DFT results

## ZrSiC2 in P3m1, trigonal, P3m1 order with 12% unlike pairs
PET-OMat-S (machine-learned potential) results
formation energy: -0.08 eV atom⁻¹